## Hf2Ge3SiN8 [R-3m]
LDA results
remark: doubtful: it includes the strain energy of another functional's geometry
mixing energy relative to Ge₅SiN₈ and Hf₅SiN₈ in the R3̄m structure: 114.5 meV/atom